Calculated properties

Within r²SCAN, a (111) slab of orthorhombic B3 Co1 Ti1 (space group Cmcm, No. 63) (spin-unpolarized) is found to have a work function of 4.6 eV.
orthorhombic Ag5 Pd6 Sn1 (space group Pmmm, No. 47) was studied in RPBE (remark: on (113)), where its potential of zero charge in RPBE equals -0.16 V and its double layer's capacitance in RPBE equals 15.9 μF/cm².
Within r²SCAN, Cu2CdSnTe4 (space group I-42m) is found to have a volume of 30 Å³/atom.
A (11-20) slab of hexagonal Bi3 Cu1 Zr5 (space group P63/mcm, No. 193) was studied in GGA-PBEsol, where its surface energy equals 1.4 J/m2.
Within r2SCAN+rVV10, orthorhombic Al2 Ge1 Mg1 N4 (space group Pmn21, No. 31) is found to have an energy of formation of -1.2 eV/atom.
orthorhombic Ag1 C3 N3 O1 (space group Pbca, No. 61) was studied in r2SCAN+rVV10, where its net moment equals 0.0 μB/atom.
monoclinic La1 P1 Se4 (space group P21/m, No. 11) was studied in rev-vdW-DF2, where its volume equals 28 Å³/atom.
The (110) surface of Ag24VSb7S32 (space group Cm) was studied in r²SCAN, where its surface energy equals 0.2 J/m2.
Within r2SCAN+rVV10, tetragonal Al1 Hf2 (space group I4/mcm, No. 140) is found to have a shear modulus of 62 GPa and a Young's modulus of 158 GPa.
Within r²SCAN, InMo6Se8 Chevrel phase is found to have an energy of formation of -0.6 eV/atom.
A (11-1) slab of monoclinic Ba3 Mo1 O6 (space group P21/c, No. 14) was studied in r²SCAN, where its surface energy equals 0.6 J/m2.
tetragonal ordered Cd0.25Zn0.75S (space group I-42m, No. 121) was studied in HSE06+D3, where its volume equals 20 Å³/atom.
Carbon substituting for nitrogen in rhombohedral Ge1 N3 Sr3 (space group R-3, No. 148) was studied in r2SCAN+rVV10, against HSE06's band edges, where its defect's deepest level, from the nearer band edge equals 0.18 eV.
orthorhombic C2 Nb1 V3 (space group Imma, No. 74) was studied in r²SCAN, where its elongation of the equilibrium shape equals 1.06, its flatness of the equilibrium shape equals 1.07, its share of the equilibrium shape on its main form of face equals 27 %, its mean surface energy of the equilibrium shape equals 2.81 J/m², its formation energy of a 5 nm particle equals -0.216 eV per atom and its sphericity of the equilibrium shape equals 0.96.
Within r²SCAN, monoclinic As1 Cu1 In2 Te2 (space group Cc, No. 9) is found to have a volume of 30 Å³/atom.
Within r²SCAN, the hydrogen interstitial in cubic Cu3 Ni1 (space group Pm-3m, No. 221) is found to have a binding energy of one added H atom of 0.04 eV, a volume that one added H atom takes up of 2.6 Å³ and a change of the cell's net moment with one H atom added of 0.00 μB.